Task: estimate the TM result for neutral Si on the Ta site in HfTa2WSi2 [Fmm2] (36-atom simulation cell).
Answer: mean density of states in a window of roughly ±0.4 eV centred on EF 0.582 states/eV per atom

Task: estimate the r2SCAN result for substitutional Te on the Se site in NiAs-type TiSe (1 of 18 replaced) (remark: doubtful: the average over energy may be far from the value at the Fermi level itself, and can even change the other way).
Answer: mean density of states in a window of roughly ±0.4 eV centred on EF 0.693 states/eV per atom

Task: estimate the PBEsol result for Ga substituting for Ge in IrCoGe2 [Fm-3m] (1 in 16) (remark: doubtful: the average over energy may be far from the value at the Fermi level itself, and can even change the other way).
Answer: mean density of states in a window of roughly ±0.4 eV centred on EF 0.623 states/eV per atom and spin polarization near EF -23.59 %

Task: estimate the r2SCAN+SOC result for a neutral Y monovacancy (site 3 of 3) in LaY5Al4 [P4/mmm] (40-atom simulation cell).
Answer: mean density of states in a window of roughly ±0.4 eV centred on EF 0.685 states/eV per atom

Q: What does r2SCAN+rVV10 give for BaCo2Ge2 [I4/mmm]?
A: The mean density of states in a window of roughly ±0.4 eV centred on EF is 0.450 states/eV per atom.

Q: What does PBEsol give for Pd substituting for Au (site 1 of 2) in AuCuSn2 [P-1] (1 in 6)?
A: The mean density of states in a window of roughly ±0.4 eV centred on EF is 0.338 states/eV per atom.

Q: What does HISS give for substitutional Sn on the In site in InTe [Fm-3m] (1 of 16 replaced)?
A: The mean density of states in a window of roughly ±0.4 eV centred on EF is 0.377 states/eV per atom.

Q: What does r2SCAN give for neutral Au on the Ru site in ZrRuAu2 [P4/mmm] (32-atom simulation cell) (remark: doubtful)?
A: The mean density of states in a window of roughly ±0.4 eV centred on EF is 0.532 states/eV per atom.

Q: What does HSE06 give for substitutional Cr on the Au site in A15 Ta3Au (1 of 8 replaced)?
A: The mean density of states in a window of roughly ±0.4 eV centred on EF is 0.788 states/eV per atom.

Q: What does r2SCAN give for MnAu3 [Fmmm]?
A: The mean density of states in a window of roughly ±0.4 eV centred on EF is 0.291 states/eV per atom and the maximum atom-resolved spin moment is 4.415 Bohr magnetons.

Task: estimate the SOGGA result for substitutional C on the S site (3-fold site) in Chevrel-phase KMo6S8 (1 of 16 replaced).
Answer: mean density of states in a window of roughly ±0.4 eV centred on EF 0.570 states/eV per atom

Task: estimate the r2SCAN+D3(BJ) result for substitutional As on the Se site (site 2 of 4) in NbMo3Se8 [P-6m2] (1 of 24 replaced).
Answer: mean density of states in a window of roughly ±0.4 eV centred on EF 0.333 states/eV per atom